| crystal | case | functional | remark | shortest bond length Ti-N [Å] | longest bond length Ti-N [Å] | bond length Ti-Si (to the adsorbate) [Å] |
|---|---|---|---|---|---|---|
| bare TiN(100) surface | surface Ti atom (bonded to 5 N, and to Si of the adsorbate; 0.1 Å below the adsorbate-free surface's top heavy atom; one of 2 alike) beside the adsorbed product of the step SiCl3* → SiCl2* + Cl* (earlier: Si2Cl6 dissociates at its bond to SiCl3; SiCl3 = trichlorosilyl), coverage 0.86 per nm² | r2SCAN+rVV10 | the program warned about the relaxation's electronic state; the product may have lower forms | 1.98 | 2.31 | 2.46 |